Calculated properties

Crystal & Space group & Method & Remark & net magnetic moment μ [μB per atom] \\
\hline
FeB2O3F2 & Cmc21 & r2SCAN+U & - & 0.00 \\
orthorhombic PrBO3 & Pna21 & DFT-PBE & 4f moments left out & 0.00 \\
hexagonal Bi3AuAg2Sr3 & P63/mmc & DFT-r2SCAN & - & 0.00 \\
rhombohedral ReBaO3Cl3 & R3 & r2SCAN+rVV10 & - & 0.00 \\
orthorhombic InHgBa & Pnma & DFT-r2SCAN & - & 0.00 \\
tetragonal HgMgLi2As2 & P-4m2 & DFT-r2SCAN & - & 0.00 \\
orthorhombic SnP2S & Pmn21 & r2SCAN+rVV10 & - & 0.00 \\
tetragonal Bi2MgLa2 & P4/mbm & DFT-r2SCAN & - & 0.00 \\
hexagonal ZrYI6 & P-62m & r2SCAN+rVV10 & - & 0.00 \\
tetragonal Hg2RbF6 & P4/m & DFT-r2SCAN & - & 0.00 \\
monoclinic CrCsCl4 & C2/c & DFT-PBE & - & 0.50 \\
rhombohedral BeMgN & R-3m & r2SCAN+rVV10 & - & 0.00 \\